{"compound": "a-Se0.62Sb0.2Ge0.18", "method": "r²SCAN+rVV10", "remark": "a learned potential made the glass", "mean Born effective charge of germanium [e]": 2.50, "mean Born effective charge of antimony [e]": 2.91, "mean Born effective charge of selenium [e]": -1.66}
{"compound": "a-Sn0.72Ga0.28Ox", "method": "r²SCAN+rVV10", "remark": "a learned potential made the glass", "mean Born effective charge of gallium [e]": 3.11, "mean Born effective charge of oxygen [e]": -2.06, "mean Born effective charge of tin [e]": 4.11}
{"compound": "amorphous Ta71Y29 oxide", "method": "r²SCAN+rVV10", "remark": "a learned potential made the glass", "mean Born effective charge of oxygen [e]": -2.40, "mean Born effective charge of tantalum [e]": 5.76, "mean Born effective charge of yttrium [e]": 4.09}
{"compound": "a-Hf0.41Ta0.37Ge0.22Ox", "method": "r²SCAN+rVV10", "remark": "a learned potential made the glass", "mean Born effective charge of germanium [e]": 3.71, "mean Born effective charge of hafnium [e]": 5.08, "mean Born effective charge of oxygen [e]": -2.32, "mean Born effective charge of tantalum [e]": 5.83}
{"compound": "a-Se0.55Ge0.25Te0.2", "method": "r²SCAN+rVV10", "remark": "a learned potential made the glass", "mean Born effective charge of germanium [e]": 2.42, "mean Born effective charge of selenium [e]": -1.19, "mean Born effective charge of tellurium [e]": 0.28}
{"compound": "a-S0.36Sb0.35As0.29", "method": "r²SCAN+rVV10", "remark": "a learned potential made the glass", "mean Born effective charge of arsenic [e]": -0.12, "mean Born effective charge of sulfur [e]": -2.32, "mean Born effective charge of antimony [e]": 2.46}
{"compound": "a-Zr0.77Nb0.23Ox", "method": "r²SCAN+rVV10", "remark": "a learned potential made the glass", "mean Born effective charge of niobium [e]": 5.93, "mean Born effective charge of oxygen [e]": -2.58, "mean Born effective charge of zirconium [e]": 5.30}
{"compound": "a-Ta0.95Si0.05Ox", "method": "r²SCAN+rVV10", "remark": "a learned potential made the glass", "mean Born effective charge of oxygen [e]": -2.45, "mean Born effective charge of silicon [e]": 4.15, "mean Born effective charge of tantalum [e]": 6.19}
{"compound": "amorphous Hf57Zr23Ta15Si5 oxide", "method": "r²SCAN+rVV10", "remark": "a learned potential made the glass", "mean Born effective charge of hafnium [e]": 5.10, "mean Born effective charge of oxygen [e]": -2.49, "mean Born effective charge of silicon [e]": 3.59, "mean Born effective charge of tantalum [e]": 5.99, "mean Born effective charge of zirconium [e]": 5.17}
{"compound": "a-Ge0.41Se0.34As0.25", "method": "r²SCAN+rVV10", "remark": "a learned potential made the glass", "mean Born effective charge of arsenic [e]": -0.38, "mean Born effective charge of germanium [e]": 1.83, "mean Born effective charge of selenium [e]": -1.89}
{"compound": "a-Al0.48Ge0.4Zr0.12Ox", "method": "r²SCAN+rVV10", "remark": "a learned potential made the glass", "mean Born effective charge of aluminum [e]": 2.89, "mean Born effective charge of germanium [e]": 3.47, "mean Born effective charge of oxygen [e]": -1.91, "mean Born effective charge of zirconium [e]": 4.72}
{"compound": "a-Y0.54Si0.27Ti0.12Hf0.07Ox", "method": "r²SCAN+rVV10", "remark": "a learned potential made the glass", "mean Born effective charge of hafnium [e]": 4.77, "mean Born effective charge of oxygen [e]": -2.18, "mean Born effective charge of silicon [e]": 3.25, "mean Born effective charge of titanium [e]": 4.22, "mean Born effective charge of yttrium [e]": 3.80}
{"compound": "a-Ta0.74Si0.18Ge0.08Ox", "method": "r²SCAN+rVV10", "remark": "a learned potential made the glass", "mean Born effective charge of germanium [e]": 3.88, "mean Born effective charge of oxygen [e]": -2.29, "mean Born effective charge of silicon [e]": 3.92, "mean Born effective charge of tantalum [e]": 5.96}
{"compound": "a-Al0.82Hf0.18Ox", "method": "r²SCAN+rVV10", "remark": "a learned potential made the glass", "mean Born effective charge of aluminum [e]": 2.85, "mean Born effective charge of hafnium [e]": 4.58, "mean Born effective charge of oxygen [e]": -1.98}
{"compound": "amorphous Y49Hf28Ta23 oxide", "method": "r²SCAN+rVV10", "remark": "a learned potential made the glass", "mean Born effective charge of hafnium [e]": 4.89, "mean Born effective charge of oxygen [e]": -2.43, "mean Born effective charge of tantalum [e]": 5.56, "mean Born effective charge of yttrium [e]": 3.91}
{"compound": "a-Al0.61Sr0.25Ti0.14Ox", "method": "r²SCAN+rVV10", "remark": "a learned potential made the glass", "mean Born effective charge of aluminum [e]": 2.69, "mean Born effective charge of oxygen [e]": -1.95, "mean Born effective charge of strontium [e]": 2.47, "mean Born effective charge of titanium [e]": 3.98}